First-principles data

amorphous InGaZnO4 with a low mass density of 5.53 g cm⁻³, O atom (bonded to 2 In and 1 Ga; 2.66 Å from the defect) at interstitial H (charge +1; as a hydroxyl; nearest metals In at 2.5 Å, Zn at 2.6 Å, Zn at 2.8 Å, Ga at 2.9 Å and Zn at 3.2 Å) by r²SCAN (remark: such values missed their lab check; a learned potential made the glass) -> electric quadrupole coupling constant C_Q of the O-17 nucleus 4.75 MHz, quadrupolar asymmetry parameter η_Q 0.60